Simulation summary

| compound | system | method | remark | activation energy from the local Arrhenius slope for gaseous product desorption at 250 °C [eV] | decadic logarithm of the rate constant for release of the gaseous product from the surface in s⁻¹ at 250 °C |
|---|---|---|---|---|---|
| methylated amorphous SiO2 with 2.8 Si-CH3/nm² and 1.4 OH/nm² (model of SiOCH) | reaction [C4H11O3Si]* + Ru(tmm)(CO)3 → [C4H11O3Si]Ru(tmm)(CO)2* + CO (Ru(tmm)(CO)3 = tricarbonyl(trimethylenemethane)ruthenium) at a full inhibitor layer of butyltrihydroxysilane (bound by Si(nBu)(OH)3 → SiC4H11O3* + H*; 2.8 per nm²), 1.45 nm² supercell, gas pressure 10 Pa | transition-state theory on rev-vdW-DF2//r2SCAN+rVV10 | not checked against measurements; one patch of a glass that a learned potential made; the slab may have a lower form; with estimated vibrations | 0.11 | 13.0 |